Simulation summary

formula & space group & case & theory & mean electron effective mass [electron masses] & experimental value \\
\hline
Ga3AlN4 & Pm & at 15 GPa & DFT (PBEsol) & 0.24 & - \\
MgGeO3 & P4mm & at 1.5 GPa & r2SCAN meta-GGA & 0.26 & - \\
hexagonal rubidium cadmium bromide (RbCdBr$_{3}$) & P6$_{3}$/mmc & - & r2SCAN meta-GGA & 0.34 & - \\
14H-SiC & P3m1 & +1.6% uniaxial strain along [1-100], other dimensions held & DFT (PBEsol) & 0.44 & unstrained SiC (phase not stated): electron mass = 0.6 m_e \\
ordered WS$_{1.5}$Se$_{0.5}$ & - & 2D form & GFN1-xTB (tight binding) & 0.41 & - \\
orthorhombic magnesium tin oxide (MgSnO$_{2}$) & Imma & - & DFT-LDA & 0.28 & - \\
orthorhombic PbHfSi$_{2}$O$_{8}$ & Imm2 & - & DFT (PBEsol) & 0.28 & - \\
NaAuC2N2 & R-3 & - & r2SCAN meta-GGA & 0.27 & - \\